First-principles data

In2GaBSbP3 (Pmm2) by optB88-vdW (remark: doubtful: it includes the strain energy of another functional's geometry) → mixing energy relative to In2GaBSb4 and In2GaBP4 in the Pmm2 structure 3.873 meV atom⁻¹